Relaxed structures from a DFT study of interstitial H in amorphous In-Mg oxide (In:Mg = 5:1)

They can include metastable forms and reference structures, such as a clean host or a free molecule. Learned potentials proposed many of the starting structures, and made any amorphous part.

A periodic cell (HIn50Mg10O85, charge +1), relaxed in HSE06:
146
Lattice="12.3218 0 0 0 12.3218 0 0 0 12.3218" pbc="T T T"
In 3.31 2.891 0.005
Mg 6.945 3.596 0.069
In 3.648 7.167 0.073
O 1.703 7.753 0.084
In 12.008 9.998 0.108
O 3.608 5.042 0.202
O 3.889 10.059 0.464
O 5.516 7.852 0.894
O 10.097 4.22 0.997
O 9.079 7.498 1.036
O 5.412 0.399 1.107
In 12.311 4.03 1.225
O 0.247 11.684 1.183
O 7.265 10.235 1.312
In 7.544 12.315 1.424
O 7.413 2.278 1.473
In 7.183 6.566 1.464
O 12.112 6.17 1.555
In 9.229 9.562 1.722
In 11.082 0.685 1.912
O 11.398 9.082 1.996
In 3.953 11.485 1.977
O 3.836 2.786 2.08
O 5.865 4.924 2.1
In 1.268 7.672 2.146
O 9.432 11.724 2.125
Mg 10.184 6.111 2.183
O 3.333 7.02 2.277
In 3.785 4.96 2.376
O 2.393 0.3 2.549
O 0.013 2.279 2.515
In 8.927 3.259 2.452
In 5.643 1.99 2.724
O 1.77 4.389 2.759
In 4.863 8.388 2.909
O 1.794 9.492 2.97
Mg 1.045 11.291 3.023
O 8.443 5.129 3.069
In 2.103 2.238 3.29
O 6.763 0.333 3.399
O 9.767 1.653 3.406
O 6.693 7.404 3.383
O 4.922 10.405 3.428
O 11.16 4.556 3.889
O 9.225 9.708 3.915
O 9.864 7.099 4.011
O 11.625 12.066 3.991
In 6.446 5.171 4.071
In 11.229 8.617 4.053
O 0.726 7.259 4.181
In 9.485 11.801 4.314
O 6.325 3.049 4.375
In 0.759 5.128 4.431
In 11.236 2.527 4.606
O 3.727 1.709 4.724
O 4.332 4.971 4.669
In 8.07 8.104 4.84
O 4.046 8.188 4.783
In 6.288 11.286 4.819
O 0.981 2.921 5.036
In 1.899 8.997 5.045
O 1.841 11.128 5.017
In 9.568 5.334 5.111
O 9.247 3.319 5.522
O 7.972 0.166 5.707
O 7.493 5.99 5.676
O 12.13 9.382 5.734
Mg 4.482 3.2 5.785
In 3.447 6.519 5.801
O 6.705 9.453 5.787
In 3.097 0.161 5.871
In 7.53 2.258 5.878
In 12.246 11.52 5.911
O 1.685 5.54 6.263
Mg 4.678 9.325 6.322
O 10.256 11.179 6.424
O 4.814 11.449 6.391
O 11.282 1.956 6.686
O 9.139 8.175 6.691
O 10.764 5.319 6.885
O 2.837 8.491 6.893
O 1.276 0.386 7.025
O 6.075 3.314 7.036
In 0.953 2.516 7.109
Mg 10.732 9.215 7.339
O 3.096 2.787 7.406
In 6.508 5.378 7.495
Mg 0.23 5.954 7.623
O 4.378 6.003 7.6
In 9.006 12.26 7.636
In 10.047 3.362 7.695
O 8.39 1.885 7.917
In 7.499 9.085 7.873
O 8.465 4.64 8.195
In 9.506 6.584 8.165
O 11.55 7.558 8.211
O 5.283 9.247 8.218
O 0.679 4.123 8.403
In 2.719 4.777 8.361
O 7.301 7.108 8.43
O 7.417 11.125 8.502
O 12.063 10.385 8.554
In 5.307 11.401 8.561
In 3.721 7.865 8.823
O 3.242 11.963 8.903
O 1.874 6.638 9.005
In 1.13 11.9 8.979
In 6.978 2.942 9.106
H 11.303 10.729 9.071
O 9.37 9.239 9.167
O 5.535 1.256 9.279
In 3.377 1.758 9.335
O 6.078 4.766 9.525
In 0.673 8.377 9.452
O 9.947 12.142 9.522
O 1.092 1.517 9.714
O 10.662 3.044 9.745
O 2.502 9.282 9.8
O 3.176 3.699 10.098
Mg 0.322 3.382 10.229
O 9.351 6.323 10.295
In 6.867 6.665 10.402
In 8.549 10.79 10.415
O 4.671 6.933 10.549
O 5.307 11.052 10.705
In 9.61 1.434 10.765
Mg 4.671 4.768 10.839
O 8.218 3.009 10.936
O 7.423 8.724 10.969
In 3.158 10.877 10.999
O 1.001 11.206 11.02
In 9.86 4.495 11.163
In 9.593 8.161 11.169
O 11.759 8.271 11.181
In 5.633 0.784 11.374
O 11.972 4.849 11.41
O 7.792 0.149 11.54
O 3.259 0.827 11.466
O 5.321 2.88 11.66
In 0.836 0.802 11.919
O 7.232 5.485 12.043
Mg 0.184 6.602 11.979
O 9.892 10.101 12.014
O 11.06 1.305 12.215
In 5.964 9.624 12.18
O 1.243 2.802 12.288

A periodic cell (HIn50Mg10O85, charge +1), relaxed in r2SCAN:
146
Lattice="12.3218 0 0 0 12.3218 0 0 0 12.3218" pbc="T T T"
In 3.265 2.953 0.01
In 3.567 7.421 0.018
In 12.258 9.795 0.041
Mg 6.902 3.671 0.15
O 3.455 5.172 0.156
O 1.557 8.023 0.155
O 3.878 10.032 0.328
O 5.527 7.88 0.871
O 10.12 4.2 1.02
O 9.139 7.492 1.004
O 5.441 0.363 1.069
O 7.353 10.221 1.215
O 0.298 11.566 1.179
In 0.003 4.017 1.263
O 7.429 2.257 1.446
In 7.199 6.61 1.431
In 7.595 12.294 1.407
O 12.15 6.165 1.5
In 9.334 9.56 1.676
In 11.143 0.604 1.91
In 3.929 11.421 1.892
O 5.854 4.919 1.988
O 11.482 8.993 2.001
O 3.825 2.801 2.097
Mg 10.217 6.086 2.141
O 9.481 11.676 2.118
O 3.304 7.081 2.224
In 1.213 7.687 2.212
In 3.745 5.007 2.307
O 2.397 0.306 2.422
In 8.956 3.214 2.459
O 0.044 2.213 2.555
In 5.641 1.959 2.663
O 1.763 4.361 2.782
In 4.848 8.383 2.913
O 8.406 5.095 3.04
O 1.859 9.51 3.035
Mg 1.099 11.304 3.084
O 4.978 10.4 3.345
O 6.811 0.349 3.372
O 9.773 1.578 3.391
In 2.129 2.181 3.361
O 6.673 7.37 3.371
O 11.14 4.507 3.828
O 9.249 9.673 3.894
In 6.415 5.151 4.012
O 9.85 7.059 3.968
In 11.216 8.581 4.075
O 11.685 12.017 4.056
O 0.771 7.203 4.234
In 9.535 11.762 4.329
O 6.231 3.028 4.36
In 0.737 5.081 4.461
In 11.222 2.453 4.604
O 4.295 4.983 4.632
In 8.064 8.09 4.825
O 4.056 8.209 4.836
In 6.293 11.297 4.778
O 3.599 1.597 4.863
In 9.54 5.286 5.043
O 0.922 2.935 5.082
In 1.927 9.025 5.102
O 1.926 11.16 5.152
O 9.205 3.283 5.477
O 8 0.161 5.694
Mg 4.432 3.151 5.748
O 7.478 5.967 5.655
O 12.141 9.269 5.744
In 3.396 6.514 5.788
O 6.732 9.456 5.77
In 7.474 2.235 5.86
In 12.318 11.391 6.03
In 3.068 0.152 6.31
O 1.665 5.503 6.327
Mg 4.712 9.371 6.354
O 10.264 11.119 6.435
O 4.912 11.456 6.381
O 11.17 1.898 6.72
O 9.168 8.175 6.676
O 10.735 5.307 6.858
O 6.008 3.292 7.021
O 2.832 8.521 7.002
In 0.869 2.486 7.135
O 1.093 0.398 7.239
O 3.029 2.754 7.422
Mg 10.708 9.292 7.438
In 6.425 5.351 7.453
In 9.096 0.007 7.591
O 4.344 5.987 7.594
In 9.998 3.352 7.699
Mg 0.196 5.887 7.684
O 8.349 1.886 7.924
In 7.529 9.125 7.88
In 9.338 6.513 8.03
O 8.374 4.597 8.161
O 5.368 9.293 8.23
O 0.019 10.22 8.243
O 11.465 7.484 8.322
In 2.664 4.751 8.357
O 7.224 7.109 8.368
O 0.612 4.083 8.45
O 7.551 11.193 8.536
In 5.441 11.507 8.538
O 3.364 12.011 8.661
In 3.901 7.809 8.819
O 1.824 6.656 8.991
In 6.953 2.966 9.129
O 9.409 9.259 9.131
In 0.982 8.633 9.195
In 0.101 12.056 9.152
O 5.547 1.335 9.318
In 3.241 1.692 9.337
H 11.313 7.53 9.29
O 6.035 4.794 9.543
O 10.224 12.261 9.47
O 0.958 1.49 9.845
O 10.591 3.078 9.762
O 2.804 9.089 10.048
O 3.128 3.671 10.105
O 9.356 6.346 10.171
Mg 0.246 3.355 10.296
In 6.913 6.637 10.389
In 8.751 10.825 10.396
O 4.716 6.915 10.594
O 5.368 11.136 10.676
In 9.608 1.492 10.839
Mg 4.583 4.828 10.833
In 3.175 10.974 10.788
O 11.815 8.181 10.886
O 7.465 8.683 10.931
O 0.981 11.137 10.928
O 8.153 3.025 10.975
In 9.778 4.556 11.204
In 9.625 8.139 11.164
O 3.227 0.81 11.434
In 5.665 0.855 11.373
O 11.921 4.863 11.402
O 7.93 0.157 11.496
O 5.277 2.955 11.731
Mg 0.256 6.611 11.872
In 0.933 0.727 12.019
O 7.476 5.486 12.036
O 10.059 10.059 11.977
In 5.995 9.645 12.104
O 11.111 1.272 12.229
O 1.222 2.793 12.315

A periodic cell (HIn50Mg10O85, charge +1), relaxed in HSE06:
146
Lattice="12.3218 0 0 0 12.3218 0 0 0 12.3218" pbc="T T T"
O 1.251 2.775 0.023
In 3.292 2.907 0.037
Mg 6.943 3.639 0.08
In 3.608 7.253 0.052
O 1.649 7.892 0.123
In 12.14 9.878 0.067
O 3.535 5.086 0.195
O 3.898 10.11 0.359
O 5.515 7.871 0.866
O 5.465 0.402 1.039
O 10.137 4.217 1
O 9.108 7.5 1.01
O 7.337 10.246 1.183
O 0.296 11.61 1.186
In 0.027 4.019 1.263
O 7.468 2.277 1.431
In 7.189 6.586 1.44
In 7.597 12.306 1.396
O 12.149 6.162 1.516
In 9.286 9.568 1.689
In 11.143 0.625 1.933
In 3.993 11.475 1.917
O 5.856 4.921 2.05
O 11.434 9.01 1.958
O 3.841 2.769 2.124
Mg 10.216 6.101 2.147
O 9.47 11.696 2.127
In 1.256 7.669 2.179
O 3.329 7.035 2.25
In 8.985 3.237 2.44
In 3.766 4.966 2.361
O 2.433 0.287 2.489
In 5.696 2.006 2.633
O 0.05 2.227 2.558
O 1.78 4.351 2.788
In 4.87 8.365 2.906
O 8.426 5.098 3.043
O 1.781 9.484 3.046
Mg 1.109 11.299 3.084
O 6.766 0.339 3.343
O 4.995 10.38 3.331
O 9.793 1.612 3.39
In 2.135 2.167 3.39
O 6.702 7.378 3.365
O 11.152 4.53 3.849
O 9.259 9.678 3.887
In 6.435 5.147 4.043
O 9.86 7.077 3.983
In 11.246 8.584 4.031
O 11.683 11.997 4.054
O 0.755 7.205 4.191
In 9.553 11.755 4.329
O 6.253 3.023 4.356
In 0.753 5.097 4.447
In 11.225 2.498 4.608
O 4.318 4.971 4.665
In 8.084 8.098 4.829
O 4.063 8.182 4.796
In 6.292 11.294 4.766
O 3.546 1.601 4.944
In 9.552 5.306 5.05
O 0.928 2.958 5.068
In 1.917 8.995 5.096
O 1.923 11.12 5.179
O 9.204 3.312 5.477
O 8.01 0.172 5.657
O 7.48 5.972 5.668
O 12.123 9.257 5.73
In 7.494 2.248 5.846
Mg 4.42 3.146 5.785
In 3.422 6.512 5.801
O 6.753 9.456 5.756
In 12.316 11.367 6.019
In 3.062 0.106 6.329
O 1.66 5.542 6.303
Mg 4.729 9.342 6.316
O 10.267 11.136 6.445
O 4.92 11.421 6.355
O 11.199 1.979 6.701
O 9.147 8.175 6.71
O 10.716 5.336 6.876
O 2.886 8.48 6.936
O 6.031 3.293 7.011
In 0.899 2.508 7.108
O 1.048 0.404 7.222
O 3.026 2.823 7.45
In 6.421 5.346 7.465
Mg 10.697 9.289 7.451
O 4.342 5.984 7.612
In 9.059 12.313 7.577
In 10.006 3.368 7.694
Mg 0.201 5.914 7.666
O 8.369 1.883 7.898
In 7.511 9.105 7.886
In 9.32 6.505 8.051
O 8.376 4.588 8.166
O 5.362 9.271 8.209
O 12.316 10.207 8.276
O 0.625 4.106 8.431
In 2.658 4.783 8.384
O 7.227 7.09 8.396
O 11.459 7.486 8.363
O 7.531 11.18 8.521
In 5.412 11.476 8.517
O 3.378 12.088 8.56
In 3.84 7.832 8.807
O 1.815 6.702 8.98
In 6.973 2.954 9.102
In 0.099 12.06 9.127
O 9.373 9.258 9.164
O 5.571 1.332 9.306
In 3.264 1.714 9.324
H 11.249 7.461 9.311
In 0.902 8.643 9.324
O 6.041 4.762 9.54
O 10.208 12.272 9.453
O 0.939 1.482 9.849
O 10.616 3.085 9.753
O 2.77 9.193 9.95
O 3.11 3.666 10.118
O 9.42 6.344 10.191
Mg 0.277 3.37 10.266
In 6.843 6.632 10.396
In 8.747 10.855 10.377
O 4.663 6.878 10.564
O 5.337 11.12 10.646
In 9.626 1.499 10.822
Mg 4.601 4.761 10.83
O 8.196 3.037 10.94
O 7.413 8.64 10.949
In 3.152 10.976 10.858
O 0.94 11.148 10.944
O 11.795 8.227 10.98
In 9.839 4.55 11.184
In 9.561 8.145 11.185
In 5.676 0.826 11.337
O 3.226 0.799 11.396
O 11.97 4.854 11.41
O 7.929 0.17 11.475
O 5.291 2.916 11.725
Mg 0.232 6.618 11.906
In 0.886 0.75 11.985
O 7.401 5.493 12.033
O 9.988 10.074 11.978
In 5.965 9.641 12.104
O 11.086 1.267 12.241

A periodic cell (HIn50Mg10O85, charge +1), relaxed in r2SCAN:
146
Lattice="12.3218 0 0 0 12.3218 0 0 0 12.3218" pbc="T T T"
O 1.223 2.786 0.011
In 3.266 2.916 0.03
In 3.604 7.303 0.037
Mg 6.889 3.638 0.144
In 12.278 9.839 0.092
O 3.468 5.112 0.181
O 1.642 7.956 0.166
O 3.808 10.085 0.302
O 5.516 7.901 0.876
O 10.124 4.193 1.04
O 9.149 7.498 1.024
O 5.436 0.351 1.06
O 7.371 10.248 1.129
O 0.301 11.598 1.207
In 0.01 4.019 1.283
In 7.199 6.612 1.431
In 7.596 12.319 1.389
O 7.421 2.257 1.452
O 12.155 6.169 1.535
In 9.325 9.578 1.677
In 11.135 0.629 1.926
In 3.887 11.438 1.884
O 5.854 4.929 2.006
O 11.484 9.012 1.978
O 3.829 2.785 2.109
O 9.473 11.691 2.115
Mg 10.222 6.067 2.181
In 1.265 7.678 2.212
In 3.758 4.976 2.347
O 3.333 7.043 2.256
O 2.384 0.333 2.441
In 8.932 3.228 2.478
O 0.032 2.234 2.568
In 5.635 1.945 2.683
O 1.767 4.357 2.802
In 4.86 8.383 2.91
O 8.418 5.119 3.047
O 1.873 9.532 3.008
Mg 1.095 11.326 3.103
O 4.995 10.413 3.288
O 6.823 0.345 3.362
O 9.758 1.591 3.4
In 2.123 2.195 3.385
O 6.698 7.393 3.354
O 11.137 4.53 3.84
O 9.252 9.68 3.877
In 6.426 5.165 4.018
O 9.865 7.074 3.995
In 11.243 8.584 4.023
O 11.681 12.055 4.049
O 0.779 7.225 4.225
O 6.262 3.039 4.345
In 9.528 11.772 4.322
In 0.733 5.098 4.471
In 11.21 2.471 4.614
O 4.312 4.983 4.642
In 8.082 8.1 4.816
O 4.076 8.222 4.807
In 6.273 11.301 4.759
O 3.632 1.614 4.858
O 0.914 2.937 5.089
In 9.545 5.307 5.08
In 1.946 9.046 5.081
O 1.933 11.186 5.139
O 9.207 3.299 5.476
O 7.485 6.004 5.644
O 7.986 0.165 5.688
O 12.164 9.335 5.66
O 6.709 9.452 5.732
In 7.486 2.239 5.849
Mg 4.444 3.172 5.765
In 3.417 6.533 5.79
In 12.319 11.443 6.019
In 3.08 0.172 6.301
O 1.681 5.511 6.312
Mg 4.695 9.36 6.356
O 10.261 11.124 6.396
O 4.909 11.449 6.369
O 11.156 1.895 6.731
O 9.149 8.248 6.708
O 10.742 5.297 6.858
O 2.862 8.485 6.94
O 6.043 3.313 7.01
In 0.859 2.505 7.141
O 1.115 0.423 7.226
Mg 10.837 9.221 7.253
O 3.038 2.76 7.412
In 6.474 5.384 7.447
In 9.113 0.023 7.561
O 4.371 5.993 7.587
In 10.006 3.39 7.711
Mg 0.193 5.946 7.665
In 7.486 9.136 7.794
O 8.375 1.903 7.92
In 9.485 6.605 8.134
O 8.406 4.661 8.2
O 11.483 7.544 8.184
O 5.347 9.292 8.238
O 12.271 10.252 8.235
In 2.665 4.759 8.332
O 0.604 4.107 8.43
O 7.271 7.123 8.407
O 7.58 11.194 8.512
In 5.456 11.509 8.522
O 3.37 12.018 8.647
In 3.791 7.814 8.83
O 1.839 6.629 8.993
In 6.961 2.946 9.106
In 0.132 12.062 9.134
In 0.726 8.518 9.25
O 5.554 1.322 9.3
In 3.231 1.696 9.327
O 9.103 9.162 9.409
O 5.988 4.731 9.518
O 10.243 12.307 9.454
O 0.959 1.504 9.831
O 10.622 3.112 9.772
O 2.618 9.128 9.932
O 3.067 3.66 10.104
H 7.688 8.812 10.248
Mg 0.296 3.391 10.287
O 9.317 6.333 10.263
In 6.91 6.457 10.363
In 8.87 10.959 10.428
O 4.675 6.865 10.57
In 3.124 10.951 10.723
O 5.356 11.114 10.653
In 9.626 1.552 10.831
Mg 4.533 4.785 10.811
O 8.156 3.051 10.96
O 0.947 11.178 10.95
O 11.849 8.211 11.056
O 7.281 8.469 11.079
In 9.811 4.552 11.238
In 9.751 8.085 11.248
O 3.233 0.802 11.415
In 5.621 0.838 11.358
O 11.953 4.861 11.439
O 7.938 0.212 11.486
O 5.264 2.937 11.713
Mg 0.302 6.595 11.922
In 0.913 0.741 12.016
O 10.056 10.073 11.992
O 7.456 5.446 12.08
O 11.096 1.265 12.234
In 5.886 9.705 12.159

A periodic cell (HIn50Mg10O85, charge +1), relaxed in HSE06:
146
Lattice="12.3218 0 0 0 12.3218 0 0 0 12.3218" pbc="T T T"
O 1.252 2.773 0.034
In 3.292 2.882 0.053
Mg 6.935 3.595 0.071
In 3.652 7.174 0.062
O 1.723 7.824 0.14
In 12.164 9.928 0.099
O 3.549 5.037 0.217
O 3.813 10.159 0.322
O 5.498 7.901 0.89
O 5.456 0.387 1.033
O 10.14 4.208 1.017
O 9.116 7.506 1.024
O 7.355 10.276 1.095
O 0.304 11.644 1.206
In 0.032 4.025 1.279
In 7.596 0.01 1.381
O 7.458 2.275 1.443
In 7.181 6.592 1.446
O 12.151 6.169 1.533
In 9.276 9.589 1.687
In 11.138 0.649 1.943
O 11.424 9.039 1.938
In 3.945 11.488 1.902
O 3.842 2.756 2.134
O 5.85 4.938 2.08
O 9.463 11.714 2.12
Mg 10.219 6.081 2.181
In 1.305 7.654 2.178
O 3.354 7.005 2.285
In 3.773 4.944 2.395
O 2.417 0.311 2.51
In 8.961 3.252 2.458
O 0.037 2.25 2.566
In 5.686 1.991 2.655
O 1.782 4.351 2.804
In 4.872 8.363 2.924
O 8.434 5.122 3.048
O 1.787 9.498 3.022
Mg 1.103 11.315 3.096
O 6.771 0.334 3.337
O 4.997 10.393 3.282
O 9.777 1.625 3.397
In 2.129 2.182 3.408
O 6.719 7.405 3.359
O 11.147 4.555 3.856
O 9.248 9.69 3.87
O 9.871 7.095 4.008
In 11.268 8.586 3.969
O 11.684 12.036 4.038
In 6.444 5.159 4.055
O 0.762 7.221 4.182
O 6.281 3.032 4.345
In 9.546 11.768 4.319
In 0.749 5.112 4.457
In 11.211 2.517 4.614
O 4.332 4.972 4.683
In 8.098 8.114 4.825
O 4.062 8.203 4.798
In 6.268 11.295 4.752
O 3.577 1.619 4.936
O 0.92 2.961 5.07
In 9.557 5.329 5.085
In 1.929 9.012 5.079
O 1.931 11.142 5.166
O 9.205 3.329 5.475
O 12.142 9.322 5.636
O 7.993 0.174 5.652
O 7.492 6.009 5.657
O 6.718 9.451 5.729
In 7.508 2.249 5.836
Mg 4.434 3.165 5.803
In 3.436 6.523 5.812
In -0.001 11.428 6.001
In 3.069 0.129 6.317
O 1.673 5.544 6.294
Mg 4.694 9.345 6.338
O 10.27 11.152 6.392
O 4.911 11.426 6.354
O 11.188 1.976 6.707
O 9.135 8.259 6.742
O 10.726 5.328 6.873
O 2.873 8.464 6.919
O 6.069 3.312 7.002
In 0.889 2.529 7.109
O 1.082 0.433 7.207
Mg 10.852 9.206 7.223
O 3.037 2.817 7.443
In 6.481 5.374 7.459
In 9.074 12.32 7.548
O 4.373 5.991 7.608
In 10.015 3.404 7.7
Mg 0.195 5.966 7.659
In 7.463 9.113 7.808
O 8.396 1.895 7.895
O 8.418 4.655 8.206
In 9.479 6.605 8.159
O 11.47 7.552 8.219
O 5.336 9.276 8.224
O 12.253 10.249 8.241
O 0.62 4.12 8.414
In 2.663 4.784 8.363
O 7.277 7.103 8.424
O 7.56 11.177 8.491
In 5.433 11.489 8.508
O 3.376 12.065 8.592
In 3.762 7.826 8.835
O 1.827 6.656 8.985
In 6.982 2.93 9.081
In 0.125 12.066 9.108
O 5.577 1.312 9.286
In 3.241 1.712 9.319
In 0.701 8.533 9.285
O 10.222 12.298 9.441
O 6.01 4.701 9.517
O 9.028 9.149 9.48
O 0.946 1.496 9.832
O 10.646 3.107 9.76
O 2.597 9.189 9.875
O 3.066 3.656 10.116
Mg 0.321 3.398 10.257
O 9.332 6.326 10.298
H 7.677 8.802 10.296
In 6.876 6.453 10.369
In 8.841 10.971 10.422
O 4.647 6.823 10.55
O 5.329 11.099 10.631
In 9.645 1.546 10.81
Mg 4.566 4.727 10.814
In 3.101 10.957 10.76
O 8.203 3.058 10.927
O 0.911 11.195 10.951
O 11.846 8.251 11.112
O 7.205 8.446 11.086
In 9.871 4.539 11.211
In 5.62 0.81 11.326
In 9.737 8.083 11.275
O 3.234 0.796 11.382
O 11.994 4.852 11.433
O 7.937 0.225 11.469
O 5.28 2.894 11.709
Mg 0.295 6.601 11.927
In 0.875 0.766 11.981
O 10.005 10.086 11.994
O 7.354 5.447 12.088
O 11.077 1.26 12.241
In 5.853 9.699 12.164

A periodic cell (HIn50Mg10O85, charge -1), relaxed in r2SCAN:
146
Lattice="12.3218 0 0 0 12.3218 0 0 0 12.3218" pbc="T T T"
O 1.228 2.808 0.019
In 3.283 2.913 0.04
Mg 6.965 3.625 0.096
O 1.712 7.878 0.083
In 12.111 9.921 0.09
O 3.552 5.079 0.19
O 3.813 10.233 0.55
O 5.573 7.81 0.92
O 10.135 4.231 1.014
O 9.115 7.488 1.009
O 5.453 0.49 1.082
O 7.257 10.249 1.155
O 0.293 11.625 1.232
In 0.019 4.045 1.282
O 7.515 2.285 1.441
In 7.57 12.312 1.397
O 12.156 6.197 1.499
In 7.221 6.548 1.471
In 9.225 9.554 1.656
In 11.121 0.631 1.937
O 11.401 9.028 1.941
In 3.999 11.599 2.036
O 3.819 2.787 2.131
O 5.87 4.831 2.057
Mg 10.228 6.122 2.142
In 1.296 7.682 2.143
O 9.451 11.681 2.11
O 3.347 7.051 2.232
In 3.763 4.989 2.349
O 2.367 0.358 2.52
In 9.005 3.261 2.492
In 5.717 2.083 2.63
O 0.021 2.247 2.571
O 1.759 4.38 2.793
In 4.874 8.412 2.875
O 8.415 5.138 3.03
O 1.75 9.504 3.044
Mg 1.094 11.327 3.124
O 6.778 0.376 3.364
O 9.767 1.582 3.403
In 2.127 2.223 3.417
O 6.685 7.368 3.394
O 4.994 10.418 3.397
O 11.128 4.526 3.802
O 9.217 9.679 3.864
O 9.876 7.081 3.967
In 11.25 8.605 3.996
In 6.419 5.168 4.058
O 11.681 12.039 4.071
O 0.755 7.216 4.168
In 9.538 11.753 4.328
O 6.256 3.044 4.383
In 0.719 5.124 4.467
In 11.223 2.475 4.612
O 4.302 4.965 4.646
In 8.08 8.094 4.83
O 4.077 8.2 4.771
In 6.315 11.312 4.797
O 3.581 1.623 4.932
O 0.917 2.984 5.085
In 9.561 5.326 5.072
In 1.917 9 5.092
O 1.923 11.142 5.168
O 9.21 3.305 5.425
O 7.995 0.166 5.693
O 7.497 5.969 5.665
O 12.128 9.289 5.685
Mg 4.437 3.166 5.809
In 3.442 6.525 5.803
O 6.749 9.451 5.781
In 7.508 2.239 5.851
In 12.311 11.383 6.06
In 3.07 0.131 6.324
O 1.68 5.539 6.302
Mg 4.726 9.333 6.322
O 10.23 11.117 6.39
O 4.918 11.412 6.36
O 11.191 1.939 6.71
O 9.155 8.168 6.67
O 10.801 5.277 6.816
O 2.889 8.446 6.915
O 6.065 3.292 7.022
In 0.9 2.535 7.132
O 1.065 0.447 7.214
O 3.048 2.845 7.44
Mg 10.726 9.24 7.383
In 6.491 5.361 7.488
O 4.391 5.978 7.589
In 9.081 12.286 7.604
In 10.049 3.376 7.706
Mg 0.227 5.949 7.656
O 8.407 1.883 7.905
In 7.518 9.099 7.88
In 9.513 6.574 8.109
O 8.473 4.646 8.15
O 11.506 7.518 8.185
O 5.339 9.261 8.228
O 12.27 10.289 8.19
In 2.7 4.795 8.4
O 7.3 7.097 8.402
O 0.633 4.123 8.451
O 7.502 11.184 8.533
In 5.371 11.466 8.533
O 3.355 12.112 8.499
In 3.777 7.858 8.871
O 1.855 6.661 9.023
In 6.995 2.909 9.098
O 9.397 9.276 9.12
In 0.118 12.068 9.144
O 5.555 1.332 9.296
In 3.237 1.692 9.33
In 0.673 8.547 9.256
O 6.118 4.711 9.532
O 10.197 12.247 9.476
O 2.531 9.294 9.741
O 0.953 1.504 9.845
O 10.643 3.064 9.77
O 3.114 3.638 10.136
O 9.344 6.322 10.24
Mg 0.299 3.382 10.288
In 6.889 6.631 10.391
In 8.653 10.808 10.4
O 4.669 6.664 10.451
O 5.261 11.178 10.665
In 9.624 1.47 10.828
Mg 4.655 4.693 10.814
O 7.475 8.69 10.93
O 8.209 3.023 10.951
In 3.108 10.829 10.97
O 0.911 11.183 10.986
In 9.641 8.158 11.116
O 11.793 8.264 11.071
H 4.448 8.806 11.118
In 9.84 4.538 11.193
In 5.628 0.832 11.349
O 3.198 0.807 11.432
O 11.969 4.872 11.41
O 7.89 0.178 11.48
O 5.307 2.92 11.738
Mg 0.273 6.63 11.882
In 0.923 0.76 12.025
O 7.38 5.473 12.043
O 9.959 10.109 11.977
In 5.879 9.584 12.061
O 11.098 1.276 12.247
In 3.692 7.26 12.284
